First-principles data

Calculations on the band of the umbrella of CH3 bonded to Si (3 modes per cell) at the reacting site before the step O-SiMe3* + SiH2(NEt2)2 → O-SiH2(NEt2)* + SiMe3(NEt2) (earlier: SiMe3(NMe2) binds at O-H and loses NMe2 as HNMe2) on OH-terminated α-cristobalite SiO2(101) with 4.9 single Si-OH groups per nm² (in-plane cell area of 1.6 nm²) with PBEsol (remark: such values missed their lab check in r2SCAN+rVV10) yield an ω_harm (intensity-weighted mean) of 1216 cm-1.